Compound	Symmetry	System	Method	Result
tetragonal CsSn₄Bi₃	P4/mmm, No. 123	-	PBEsol	density of states within about 0.2 eV of the Fermi energy 0.443 states/eV per atom; C11 60.74 GPa; C12 16.54 GPa; C13 29.67 GPa; C33 28.03 GPa; C44 0.64 GPa
tetragonal Ca₂La₂Ru	P4/mmm, No. 123	-	vdW-DF-C09	density of states within about 0.2 eV of the Fermi energy 0.919 states/eV per atom
tetragonal Hg₃ZnSe₄	I-42m, No. 121	-	PET-MAD-S 1.6 (machine-learned potential)	Hill shear modulus 16.75 GPa; VRH-averaged elastic modulus E 45.21 GPa; C11 62.90 GPa; C12 43.72 GPa; C13 43.76 GPa; C33 62.41 GPa
tetragonal Mg₅ZnO₆	P4/mmm, No. 123	6 GPa	r²SCAN0	calculated electronic band gap 6.16 eV
Pd2CuAl3	P-3m1	-	r²SCAN	mean atomic volume 13.8 Å³ per atom
cubic KTaO₃	-	uniaxial strain ε = -1% along [111]	rev-vdW-DF2	strain energy 1.078 meV atom⁻¹; longitudinal stress in uniaxial tension (+) or compression (−) -2.721 GPa
monoclinic MgHg₅Se₂Te₄	Cm, No. 8	2 GPa	HISS	calculated direct band gap 0.656 eV
trigonal Pb₅SnS₅Se	P3m1, No. 156	-	LDA	mean atomic volume 25.6 Å³ per atom
ZnTe	F-43m	+3% shear strain between [110] and [001]	r²SCAN+D3(BJ)	strain energy 2.756 meV atom⁻¹; shear component of the stress tensor 1.063 GPa
hexagonal Si₃C	P6₃mc, No. 186	-	r²SCAN	calculated electronic band gap 0.00 eV
orthorhombic MoWO₅	Amm2, No. 38	-	HSE06	bulk modulus K 246 GPa
tetragonal In₄GaP₄As	I-4m2, No. 119	-	GFN1-xTB (tight binding)	bulk modulus K 67 GPa